With GGA-PBEsol, we obtain for Ta₃Ge₄Si₂ [C2, no. 5] an a of 8.465 Å, a lattice constant b of 4.886 Å, a lattice constant c of 6.680 Å, a density of 10.69 g/cm3, a mean NN distance of 2.606 Å and a conventional unit-cell parameter β of 90.14 °.
Calculations on HfTi₃ [Imm2, no. 44] with GGA-PBEsol yield an a of 2.991 Å, a lattice constant b of 9.393 Å, a lattice constant c of 5.129 Å, a density of 7.424 g/cm3, a mean NN distance of 2.886 Å and a minimum nearest-neighbour distance of 2.879 Å.
With GGA-PBE, we obtain for SrCaMg₂O₈ [P-1, no. 2] an electron band mass of 1.69 m0.
With GGA-PBEsol, we obtain for Ga₃Al₂P₄As [Cm, no. 8] (remark: doubtful) an electron band mass of 0.35 m0.
With GGA-PBE, we obtain for the (010) face of RuNi₃N [C2/m, no. 12] (8.9 Å thick) a surface formation energy of 2.24 J/m^2.
With GGA-PBE, we obtain for the Sn_Si× defect (site 2 of 2) in SnGeSi₂O₈ [Cmm2, no. 35] (24-atom simulation cell) a theoretical widest DOS gap near the Fermi level E_F of 2.317 eV and a theoretical energy separation between the highest filled and lowest empty states of 2.317 eV.
Calculations on ZrTiO₄ [C2/m, no. 12] with rigid-ion Morse (force field) yield a V/N of 13.0 Å3/atom.
Calculations on the V_Sb× defect in InAlNSb [P3m1, no. 156] (36-atom simulation cell) with LDA yield a DOS within ~0.4 eV of E_F of 0.207 states/eV per atom.
Calculations on HfZrN₂Cl₂ [R3m, no. 160] with PBE+D3(BJ) yield a theoretical smallest direct gap of 2.289 eV.
Calculations on the (100) face of NbW₂Si₆ [C2/m, no. 12] (11.9 Å thick) with MACE-MPA-0 (machine-learned potential) yield a surface formation energy of 2.33 J/m^2.
With MACE-MPA-0 (machine-learned potential), we obtain for the (10-10) face of MgZn2-type Be₂Cr (10.9 Å thick) a surface formation energy of 2.77 J/m^2.
Calculations on Al₈Te₃Se₃S₂ [Pm, no. 6] with PBE+D4 (remark: doubtful: it includes the strain energy of another functional's geometry) yield an E_f of -0.55 eV/atom.
With GGA-PBE, we obtain for Zr₄CN₃ [Cmmm, no. 65] an a of 6.536 Å, a lattice constant b of 9.259 Å and a lattice constant c of 3.268 Å.
Calculations on the (010) face of BiSbSe₃ [Cc, no. 9] (7.5 Å thick) with GGA-PBE yield a valence band maximum below the vacuum level of 4.83 eV.
Calculations on a two-dimensional crystal of 3R-MoSSe (layer number N = 1) with optB88-vdW (remark: doubtful) yield a CBM depth below vacuum of 3.98 eV.
With PET-OMAD-S (machine-learned potential), we obtain for AgCu₂Sn [Pmn2₁, no. 31] an E_f of 0.02 eV/atom.